MoBr3 bound to the silicon-terminated (10-11) face of hexagonal-phase MoSi2 was studied in detailed balance with unit sticking on RPBE//rev-vdW-DF2 (remark: the same calculation in rev-vdW-DF2 missed its lab check on binding energies; the surface itself rearranges; some starts fell apart, so it may be short-lived), where its log10(k_des/s⁻¹) at 200 °C equals -5.0, its log10(k_des/s⁻¹) at 300 °C equals -0.9 and its log10(k_des/s⁻¹) at 400 °C equals 2.0.
a short-circuited Ru(0001)/Hf0.5Zr0.5O2(111)/Ru(0001) capacitor with a polar Pca2_1 film (6 cation planes thick, ordered alloy, hcp Ru strained to fit the film, abrupt single-domain model, polarization counted from cubic fluorite, with Sr in place of all the outermost cations and 1 O removed for each outermost cation at its top interface, polarized toward the top interface, at the interface that the polarization points toward) was studied in r²SCAN+rVV10 (remark: not checked against measurements; the film reconstructed here), where its vertical distance between the outermost film cations and the electrode's surface plane equals 3.13 Å, its buckling of the interfacial electrode plane equals 0.14 Å and its total Bader charge in the interface-side half of the electrode slab equals -1.90 e/nm².
Within B3LYP-D4/C-PCM with no outer waters, aqueous [WO2(H2SiO4)(H3SiO4)(OH)(H2O)]²⁻ (distorted octahedral, singlet, ligand bound by 2 O, protonated at O ×5; ligand, in any protonation state: silicate) is found to have a largest harmonic wavenumber of 3820 cm-1.
Within DFT-HSE06, a Ga dangling bond with two As and one O back-bond near the Al2O3/cation-terminated In0.5Ga0.5As(001) interface (0.5 Å into the In0.5Ga0.5As from interface 1, the upper cation-terminated (001) face of In0.5Ga0.5As against Al2O3, total charge 0, reaction: among the atoms of Ga• + NH3, a step that breaks N-H and forms Ga-H and Al-O) (remark: one path at one site in one model; a more direct path may be much lower; an end point may not be fully relaxed; not checked against measurements) is found to have a forward energy barrier of 1.78 eV.
Within rev-vdW-DF2, H2 adsorbed on Si-terminated PtSi(011) (axes b < a < c) precovered with 11.4 F per nm² (1.58 nm² cell) (remark: the surface itself rearranges; the layer rearranges into a lower form than its reference; an adsorbed state may be short-lived; the search may have missed a lower arrangement of the layer; may include a further rebuilding of the surface; the layer is metastable) is found to have a net Bader charge of the adsorbate of 0.01 e, a ΔΦ_ads of 0.00 eV and a maximum harmonic vibrational wavenumber of the adsorbate of 4291 cm-1.
Interstitial N in Ti5Si3 (P63/mcm) (under 1 bar each of NH3 and H2, if no compound forms) was studied in DFT-r2SCAN (remark: not checked against measurements; beyond the dilute limit, so only a formal value), where its base-10 logarithm of the solid solubility of nitrogen at 100 °C in atoms per matrix atom equals 44.0, its base-10 logarithm of the solid solubility of nitrogen at 400 °C in atoms per matrix atom equals 24.6 and its base-10 logarithm of the solid solubility of nitrogen at 800 °C in atoms per matrix atom equals 15.8.
Within PBEsol on HSE06 geometries, the Na_Mg–Va_O pair in B1 MgO (charge 0, spin 1/2, about C4v symmetry, nucleus: O with 6 Mg at 2.09 to 2.13 Å, 2.09 Å from the atom with the most spin, mean of 4 alike) (remark: the sign means little, as η is near 1) is found to have a nuclear quadrupole coupling constant of ¹⁷O of -0.49 MHz.
an unsupported 6-cation-layer ZrO2 (111) slab cleaved from the monoclinic P21/c phase (Gd-doped in the first subsurface cation layer, 2 Gd on Zr sites and 1 oxygen vacancy per 49 Å², unpassivated) was studied in one-shot HSE06 on r²SCAN+rVV10 orbitals and geometries (remark: the same calculation in r2SCAN+rVV10 missed its lab check), where its segregation energy E_seg relative to the centre of the film (negative if favourable) equals -0.590 eV per Gd.
a Si dangling bond (backed by two O and one Si) near the interface of SiO2 on Si(110) (1.4 Å into the amorphous SiO2 from interface 1, total charge 0, reaction: among the atoms of Si• + H2S, a step that breaks S-H and forms Si-H) was studied in HISS (remark: one path at one site in one model; a more direct path may be much lower; not checked against measurements), where its energy at the top of the minimum-energy path relative to the unreacted neutral dangling bond and isolated H2S equals 0.96 eV.
Within DFT-PBEsol, the Pb_Ga defect in β-Ga2O3 (octahedrally coordinated Ga site, q = +1) is found to have an on-site force constant of Pb along the softest direction of 18.0 eV/Å², a Pb self-force constant in the principal direction of intermediate stiffness of 25.0 eV/Å² and a largest eigenvalue of the on-site force-constant matrix of Pb of 29.1 eV/Å².
Mn solute at the fcc Cu Σ3 (112)[1-10] STGB (replacing Cu, 1.6 solute atoms per nm²) was studied in PBEsol + Landauer transport (remark: the same calculation in r2SCAN missed its lab check on pure metals' clean boundaries; the functionals differ widely on the added resistance; what a magnetic solute adds depends strongly on the functional; may not be converged), where its RA_doped − RA_clean equals 0.070 fΩ m², its specific resistance (resistance × area) equals 0.174 fΩ m², its ⟨R⟩, average electron reflection probability equals 16.4 % and its ballistic Landauer conductance per unit area equals 0.9429 ×10¹⁵ S/m².
An O atom (neighbours Ga at 1.84 Å (which has 4 O), Ga at 1.86 Å (4 O), In at 2.12 Å (6 O)) in amorphous In-Ga-Zn oxide (In:Ga:Zn = 4:2:3) (defect-free, quenched sample 5, 1 eV broadening, energy scale calibrated to ZnO's measured peak) was studied in LAK with a full core hole on r²SCAN geometries (remark: not checked against measurements; a learned potential made the glass), where its O K-edge absorption intensity at the top of peak 1 of 2 (as a cross section) equals 0.73 Mb and its O K-edge absorption cross section at the 2nd of 2 peaks equals 1.03 Mb.